DFT results

TiNbSi4 [F222] | DFT-PBEsol | formation enthalpy -0.67 eV/atom